When a (001)-oriented BaFe4InO7 surface (space group P21, monoclinic) (O-terminated, with Fe, O and Fe beneath, from the bulk band edges) is calculated with r2SCAN+U, the valence band maximum below the vacuum level is 5.05 eV. When a (110)-oriented Rb2WCl6 surface (space group C2/m, monoclinic) (RbCl3-terminated, with W beneath, from the bulk band edges) is calculated with HSE, the valence band maximum below the vacuum level is 5.69 eV. When the (010) surface of CsUO2(SeO3)Cl (space group P21/c) (ending in Cl over O, O, USe, 2 O and O, from the bulk band edges) is calculated with r²SCAN, the valence band maximum below the vacuum level is 8.76 eV. We ran HSE on a (110)-oriented ZnIn2SnAs4 surface (space group I-42m, tetragonal) (As-terminated, with 2 In beneath, from the bulk band edges) and found that its valence band maximum below the vacuum level is 5.14 eV. We ran HSE on the (100) surface of BaSn2S4 (space group Pnma) (ending in SnS over 2 S, from the bulk band edges) and found that its valence band maximum below the vacuum level is 5.63 eV. We ran HSE on a (101)-oriented AgPb4O4Cl surface (space group P4/n, tetragonal) (Pb-terminated, with Pb beneath, from the bulk band edges) and found that its valence band maximum below the vacuum level is 5.26 eV. When a (101)-oriented HfTi2Ni4Sb4 surface (space group I-42m, tetragonal) (Ni-terminated, with TiSb beneath, from the bulk band edges) is calculated with HSE, the valence band maximum below the vacuum level is 4.69 eV. We ran HSE on a (100)-oriented BaHf2O5 surface (space group C2/m, monoclinic) (O-terminated, with BaO beneath, from the bulk band edges) and found that its valence band maximum below the vacuum level is 7.41 eV. When a (20-1)-oriented brannerite-type zinc metavanadate surface (O-terminated, with V beneath, from the bulk band edges) is calculated with HSE, the valence band maximum below the vacuum level is 9.71 eV. When the (001) surface of K3GeO3(NH2) (space group P-1) (ending in K over K and O, from the bulk band edges) is calculated with HSE, the valence band maximum below the vacuum level is 3.87 eV. When the (100) surface of W6PCl17 (space group C2) (ending in Cl over 3 Cl, from the bulk band edges) is calculated with HSE, the valence band maximum below the vacuum level is 6.85 eV. We ran r2SCAN+rVV10 on a (11-1)-oriented Ag2InGaTe2Se2 surface (space group C2, monoclinic) (Ag-terminated, with Se beneath, from the bulk band edges) and found that its valence band maximum below the vacuum level is 5.35 eV. When the (011) surface of CuGaTeS (space group I212121) (ending in S over Ga, from the bulk band edges) is calculated with r²SCAN, the valence band maximum below the vacuum level is 5.24 eV. When a (100)-oriented CsUVO6 surface (space group P21/c, monoclinic) (Cs-terminated, with O beneath, from the bulk band edges) is calculated with HSE, the valence band maximum below the vacuum level is 6.30 eV. We ran r2SCAN+U+rVV10 on a (10-11)-oriented Cs3Cr2Br9 surface (space group P63/mmc, hexagonal) (Br-terminated, with Cs beneath, from the bulk band edges) and found that its valence band maximum below the vacuum level is 6.15 eV. When a (011)-oriented C5H10N7NaO2 surface (space group P-1, triclinic) (terminated by 2 H, with HO beneath, from the bulk band edges) is calculated with HSE, the valence band maximum below the vacuum level is 7.24 eV. When a (010)-oriented In2(C2O4)(SeO3)2·4H2O surface (space group P-1, triclinic) (H-terminated, with O beneath, from the bulk band edges) is calculated with r2SCAN+rVV10, the valence band maximum below the vacuum level is 6.84 eV. We ran r²SCAN on a (110)-oriented Zn4B6O12Se surface (space group I-43m, cubic) (terminated by a half-occupied layer of B, with 2 O beneath, from the bulk band edges) and found that its valence band maximum below the vacuum level is 7.80 eV. We ran HSE on the (100) surface of Ca3BN3 (space group P4/mmm) (ending in half a plane of Ca2N over CaBN2, from the bulk band edges) (remark: The ionisation energy lies outside the usual range, so it may be wrong) and found that its valence band maximum below the vacuum level is 1.98 eV. When a (111)-oriented iron trialuminide surface (space group P42/mnm, tetragonal) (Al-terminated, with 2 Al beneath, from the bulk band edges) is calculated with r²SCAN, the valence band maximum below the vacuum level is 4.49 eV. We ran r²SCAN on a (010)-oriented BeGeAsP surface (space group Cc, monoclinic) (GeAs-terminated, with BeP beneath, from the bulk band edges) and found that its valence band maximum below the vacuum level is 5.29 eV. When a (110)-oriented MgZnSi2P4 surface (space group I-4, tetragonal) (P-terminated, with MgSi beneath, from the bulk band edges) is calculated with HSE, the valence band maximum below the vacuum level is 5.69 eV. When a (010)-oriented marcasite-type ruthenium diarsenide surface (space group Pnnm, orthorhombic) (As-terminated, with Ru beneath, from the bulk band edges) is calculated with HSE, the valence band maximum below the vacuum level is 5.82 eV. When a (110)-oriented NaCdVO4 surface (space group Cmcm, orthorhombic) (O-terminated, with V, Na and 2 O beneath, from the bulk band edges) is calculated with HSE, the valence band maximum below the vacuum level is 7.90 eV. We ran HSE on the (1110) surface of Hg2Cd2ZnSe5 (space group I-4m2) (ending in Hg2Cd2ZnSe5 over Hg2Cd2ZnSe5, from the bulk band edges) and found that its valence band maximum below the vacuum level is 5.90 eV. We ran HSE on a (10-10)-oriented LiMg4Ru2H13 surface (space group P63/mmc, hexagonal) (terminated by a half-occupied layer of Mg4H6, with 4 H beneath, from the bulk band edges) and found that its valence band maximum below the vacuum level is 6.00 eV. We ran HSE on a (001)-oriented beta-germanium(IV) selenide surface (space group P21/c, monoclinic) (terminated by 3 Se, with 2 Se beneath, from the bulk band edges) and found that its valence band maximum below the vacuum level is 6.30 eV. We ran r2SCAN+rVV10 on a (001)-oriented alpha-hydrogen iodate surface (O-terminated, with O beneath, from the bulk band edges) and found that its valence band maximum below the vacuum level is 9.07 eV. We ran HSE on a (100)-oriented ordered In0.875Al0.125Sb surface (space group F-43m, cubic) (terminated by a half-occupied layer of In, with 4 Sb beneath, from the bulk band edges) and found that its valence band maximum below the vacuum level is 4.62 eV. When the (11-20) surface of ZnHfN2 (space group P3m1) (ending in ZnHfN2 over ZnHfN2, from the bulk band edges) is calculated with r²SCAN, the valence band maximum below the vacuum level is 4.31 eV. When the (112) surface of SrGa2(P2O7)2 (space group P-1) (ending in half a plane of O over O, from the bulk band edges) is calculated with r²SCAN, the valence band maximum below the vacuum level is 8.25 eV. We ran HSE on the (121) surface of DyFeO3 (space group Pnma) (ending in O over 2 O, O and O, from the bulk band edges) (remark: 4f levels left out) and found that its valence band maximum below the vacuum level is 7.18 eV.